{"compound": "triclinic Hf4ZrTiS2Se10", "space_group": "#1", "system": "+3% (001) biaxial strain, out-of-plane dimension fixed", "method": "HSE06+D3(BJ)", "calculated smallest direct gap [eV]": 1.209}
{"compound": "trigonal Ba3CaHf2S8", "space_group": "#164", "method": "DFT-HSE06", "calculated smallest direct gap [eV]": 3.204, "hole mass (harmonic mean over directions) [m_e]": 0.887}
{"compound": "MgZnBiSbN4", "space_group": "Pc", "system": "+2% biaxial strain in the (001) plane", "method": "DFT-HSE06", "calculated smallest direct gap [eV]": 2.322, "median energy of the optical transitions [eV]": 5.459}
{"compound": "rhombohedral BaSiO3", "space_group": "#166", "method": "DFT-PBEsol", "calculated smallest direct gap [eV]": 3.860}